First-principles data

Calculations on Sr3Zn2Si2 in C2/m with r2SCAN yield a small-sphere absorption in water over the 400–700 nm range of 18 μm²/μm³ and a small-sphere absorption in water over the 700–1350 nm range of 7.8 μm²/μm³. With r2SCAN+U, we obtain for Sr3Ca5Mn3Fe5O24 in P1 a volume magnetization μ_0M of 0.78 T and a degree of spin polarisation at the Fermi energy of 100 %. With r2SCAN, we obtain for Ca2LaAu6 in P6/mmm a calculated E_g (with SOC) of 0.00 eV. With r2SCAN, we obtain for Ba3Rh2ZrO9 in P63/mmc (remark: metallic, and in good metals electrons carry most of the heat) a K/μ of 2.23, a longitudinal acoustic velocity of 5.79 km s⁻¹, a transverse acoustic velocity of 3.06 km s⁻¹, a mean sound velocity v_m of 3.43 km s⁻¹, a T_Debye of 424 K and a κ_min of 1.1 W/(m K). With r2SCAN, we obtain for Na2MgHf2S6 in C2/m a heat of formation of -1.75 eV atom⁻¹. With r2SCAN+rVV10, we obtain for K2MgTe2 in Ibam an energy above hull (E_hull) of 0.0 meV atom⁻¹, an E_coh per atom of 2.97 eV atom⁻¹, a density ρ of 3.22 g/cm3 and a DFT+SOC formation energy of -1.225 eV atom⁻¹. Calculations on La3Pt7Si4 in C2/m with r2SCAN yield a heat of formation of -1.07 eV atom⁻¹. Calculations on Zn3Al in Pmmm with r2SCAN yield an electric field gradient V_zz at Al of 0.33 ×10²¹ V/m², a quadrupole asymmetry parameter for aluminum of 0.92, an Al quadrupolar coupling magnitude of 1.18 MHz and a highest NQR transition frequency for Al of 0.316 MHz. With HSE06, we obtain for Zr2PdGe2 in P4/mbm a calculated band gap E_g of 0.00 eV. Calculations on Er11In6Ge4 in I4/mmm with r2SCAN yield a mean Er Bader volume of 18.2 Å3, a mean In Bader volume of 31.7 Å3 and a mean Ge Bader volume of 32.2 Å3. Calculations on BaIn2Te4 in I4/m with r2SCAN+rVV10 yield a cell volume per atom of 37.7 Å^3/atom. With r2SCAN, we obtain for PdCd2Ga in P63/mmc a heat of formation of -0.33 eV atom⁻¹.